Calculated properties

We ran HSE on the C_Si-V_Si associate in Si (charge -1, spin 1/2, about Cs symmetry, nucleus: Si with 3 Si at 2.33 to 2.34 Å, with the most spin) (remark: the isotropic part lacks core polarization) and found that its isotropic ²⁹Si hyperfine coupling a is -300 MHz and its axial ²⁹Si hyperfine coupling b (A∥ = a + 2b) is -57.6 MHz. We ran r2SCAN on HSE06 geometries on the point defect B_C in 4H-SiC [P63mc] (4H polytype, charge +1, spin 1, on the quasi-cubic site of C, about Cs symmetry, nucleus: Si with 3 C at 1.86 to 1.89 Å and 1 B at 2.01 Å, 2.01 Å from the atom with the most spin, mean of 2 alike) (remark: the ground state is unsure; the isotropic part lacks core polarization) and found that its isotropic ²⁹Si hyperfine coupling a is 1.64 MHz and its axial ²⁹Si hyperfine coupling b (A∥ = a + 2b) is -7.88 MHz.